First-principles data

r2SCAN predicts that Ti5Rh9 (P-1) has a ρ_calc of 9.63 g/cc, an energy of cohesion of 5.95 eV atom⁻¹ and a density of states at the Fermi energy of 0.508 per eV per atom.